With DD-r2SCAN, we obtain for the C(Si)–Al(Si) center in alpha-quartz SiO2 (space group P3221, no. 154) (lowest formation energy configuration for each q) (remark: the supercell may bias an open shell's anisotropy; not checked against measurements) a strain derivative of the formation energy in charge state 0 under tensile biaxial strain in the (001) plane of -16 meV/%, a dE_f/dε for uniaxial stress ∥ [100] (ε > 0 in tension, q = 0, min. over orientations) of -28 meV/% and a maximum ∂E_form/∂ε over orientations, uniaxial tension along [100] with lateral relaxation, charge state 0 of 31 meV/%.
Calculations on La(Al) in corundum (Al2O3) (lowest formation energy configuration for each q) with DD-r2SCAN (remark: the supercell may bias an open shell's anisotropy; not checked against measurements) yield a rate of change of the formation energy with equibiaxial tensile strain in (001), charge +1, Fermi level at the top of the valence band of -529 meV/%, a lowest slope of formation energy vs. tensile strain among defect orientations, uniaxial stress along [100], charge +1, Fermi level at the valence band maximum of -224 meV/% and a formation energy change per unit tensile strain under [100] uniaxial stress, highest value over orientations, q = +1, EF at the valence band maximum of -160 meV/%.
Calculations on Be on Ga's site next to Sn on Ga's site in beta-Ga2O3 (space group C2/m) (in its lowest form at each charge) with DFT (r2SCAN) (remark: the supercell may bias an open shell's anisotropy; not checked against measurements) yield a rate of change of the formation energy with equibiaxial tensile strain in (001), charge +1, Fermi level at the top of the valence band of 28 meV/% and a ∂E_form/∂ε for [100] uniaxial loading with free lateral relaxation, tensile strain positive, charge +1, Fermi energy at the VBM of 11 meV/%.
With DD-r2SCAN, we obtain for the Ti(Mg)–B(Mg) center in rock-salt MgO (lowest formation energy configuration for each q) (remark: the supercell may bias an open shell's anisotropy; not checked against measurements) a minimum dE_f/dε over defect orientations for biaxial tensile strain in the (001) plane, q = +1, EF at the VBM of -110 meV/%, a largest (most positive) strain derivative of the formation energy among defect orientations, (001) biaxial tension, charge state +1, Fermi level at the valence band maximum of -100 meV/%, a lowest slope of formation energy vs. tensile strain among defect orientations, uniaxial stress along [110], charge +1, Fermi level at the valence band maximum of -79 meV/% and a formation energy change per unit tensile strain under [110] uniaxial stress, highest value over orientations, q = +1, EF at the valence band maximum of -15 meV/%.
With DD-r2SCAN, we obtain for the V(O)–Ga(Zr) center in monoclinic ZrO2 (space group P21/c, no. 14) (lowest formation energy configuration for each q) (remark: the supercell may bias an open shell's anisotropy; not checked against measurements) a rate of change of the formation energy with equibiaxial tensile strain in (001), charge +2, Fermi level at the top of the valence band of 95 meV/% and a ∂E_form/∂ε for [100] uniaxial loading with free lateral relaxation, tensile strain positive, charge +2, Fermi energy at the VBM of 56 meV/%.
Calculations on the Zr(Y)–Al(Y) center in cubic Y2O3 (space group Ia-3, no. 206) (lowest formation energy configuration for each q) with DD-r2SCAN (remark: the supercell may bias an open shell's anisotropy; not checked against measurements) yield a minimum dE_f/dε over defect orientations for biaxial tensile strain in the (001) plane, q = +2, EF at the VBM of 154 meV/%, a largest (most positive) strain derivative of the formation energy among defect orientations, (001) biaxial tension, charge state +2, Fermi level at the valence band maximum of 200 meV/%, a lowest slope of formation energy vs. tensile strain among defect orientations, uniaxial stress along [110], charge +2, Fermi level at the valence band maximum of 47 meV/% and a formation energy change per unit tensile strain under [110] uniaxial stress, highest value over orientations, q = +2, EF at the valence band maximum of 92 meV/%.
With hybrid DFT (HSE06), we obtain for the N(O)–N(O) center in cubic Sc2O3 (space group Ia-3, no. 206) (lowest formation energy configuration for each q) (remark: the supercell may bias an open shell's anisotropy; not checked against measurements) a minimum dE_f/dε over defect orientations for biaxial tensile strain in the (001) plane, q = +2, EF at the VBM of -147 meV/%, a largest (most positive) strain derivative of the formation energy among defect orientations, (001) biaxial tension, charge state +2, Fermi level at the valence band maximum of 20 meV/%, a lowest slope of formation energy vs. tensile strain among defect orientations, uniaxial stress along [110], charge +2, Fermi level at the valence band maximum of -56 meV/% and a formation energy change per unit tensile strain under [110] uniaxial stress, highest value over orientations, q = +2, EF at the valence band maximum of 51 meV/%.
Calculations on the W(Hf)–Ga(Hf) center in HfZrO4 (space group Pc, no. 7) (alloy with ordered site occupancies, energetically preferred defect structure taken separately for each charge) with hybrid DFT (HSE06) (remark: the supercell may bias an open shell's anisotropy; not checked against measurements) yield a strain derivative of the formation energy in charge state 0 under tensile biaxial strain in the (001) plane of 75 meV/% and a strain coefficient of the formation energy for uniaxial stress along [100], tension positive, charge state q = 0 of -5 meV/%.